r2SCAN ΔSCF on r2SCAN+rVV10 geometries run on hydroxylated (-111) face of monoclinic-phase HfO2 bearing 2.3 terminal and 2.3 bridging OH groups per square nanometer, Ge atom (bonded to 4 Cl, and to 2 O of the surface) of intact adsorbed GeCl4, at a coverage of 0.76/nm² (remark: its lab check passed, but had no case like this; a 3p hole stands in for the 3d one; at best metastable, as a reacted form is lower) finished: Ge 3d5/2 binding energy (referenced to the vacuum level of the adsorbate-free surface, calibrated to one measured line) = 36.85 eV
r2SCAN+rVV10 run on Re_6 cluster on the clean AlN(10-10) surface, lowest-lying isomer found, unreacted with the support (remark: this method missed its lab check; a larger cell may hold a lower, longer shape; the flat form isn't level) finished: energy per atom to break the cluster up completely into isolated adatoms on the surface = 2.80 eV, energy required to detach a single atom from the cluster onto the bare surface as an isolated adatom = 4.46 eV, energy per atom above the bulk-metal reference = 2.44 eV, average binding energy per atom of the supported cluster, free-atom reference (positive = bound) = 5.52 eV, fragmentation energy, N → 4 + 2 atoms, both fragments adsorbed = 4.14 eV, fragmentation energy, N → 3 + 3 atoms, both fragments adsorbed = 4.75 eV
GGA-PBEsol run on W (space group Im-3m, #229), Al impurity on the (110) surface, surface: vicinal (5 4 -1) (no reconstruction), step-edge direction: [1-11], terrace width: 11.6 Å, coverage: 1 Al per 8.2 Å of step (remark: the same calculation in r2SCAN+rVV10 missed its lab check) finished: energetic preference for the best step site over the best terrace site (positive for accumulation at steps) = 0.21 eV, step energy change Δβ per unit length (Al moved from terrace to step) = -25 meV/Å, base-10 logarithm of the occupation of the most favourable step site relative to the most favourable terrace site (dilute Boltzmann approximation, 25 °C) = 3.5, base-10 logarithm of the occupation of the most favourable step site relative to the most favourable terrace site (dilute Boltzmann approximation, 200 °C) = 2.2, base-10 logarithm of the occupation of the most favourable step site relative to the most favourable terrace site (dilute Boltzmann approximation, 400 °C) = 1.5
DD-PBE0 on r2SCAN geometries run on single interstitial Ge atom in a-Zr2Al2O7, defect charge +1, EF at mid-gap, mean over cells (lowest-energy site in each) (remark: not checked against measurements; a learned potential made the glass; charge or spin leaves the guest in some cells) finished: solution energy (atomic Ge reference) = -1.54 eV
optB86b-vdW run on a bilayer of SnSSe (Se-Sn-S from the bottom) on PtSe2 in AbC AbC stacking, sites lettered from the bottom, anions in capitals, strained to a common lattice (remark: not checked against measurements) finished: VBM relative to the vacuum level above = -5.882 eV, CBM energy referenced to the top-surface vacuum level = -5.525 eV
HSE06 + transition-state theory with a kT/h prefactor run on interface-adjacent O vacancy for o-Hf0.5Zr0.5O2(100) on a-SiO2, 1.8 Å into the amorphous SiO2 from interface 1, total charge 0, reaction: Si-Si + HF → Si-F + H-Si (remark: one path at one site in one model; an end point may not be fully relaxed; may include a change elsewhere in the stack; not checked against measurements) finished: log₁₀ of the forward reaction rate (s⁻¹) including zero-point energy at 125 °C = -7.4, log₁₀ of the forward reaction rate (s⁻¹) including zero-point energy at 400 °C = 1.1
r2SCAN+rVV10 run on AsH3 on clean Al(111), adsorbed without dissociation, 0.91/nm² (remark: this method missed its lab check) finished: adsorption energy, negative when adsorption is favourable = -0.31 eV
HSE run on monoclinic ZrO2 (space group P21/c), Cl on O's site next to Sr on Zr's site, charge -2, spin 1/2, on the O site with 3 Zr at a mean 2.09 Å, about C1 symmetry, nucleus: Cl with 2 Zr at 2.45 to 2.49 Å, 2 O at 2.60 to 2.68 Å and 1 Sr at 2.74 Å, part of the defect, 2.49 Å from the atom with the most spin (remark: the isotropic part lacks core polarization; in a test radical the isotropic part was over 25% off the all-electron value) finished: ³⁵Cl A-tensor eigenvalue with the smallest absolute value = -1.52 MHz, intermediate-magnitude principal value of the ³⁵Cl hyperfine tensor = -2.31 MHz, ³⁵Cl A-tensor eigenvalue with the largest absolute value = -3.10 MHz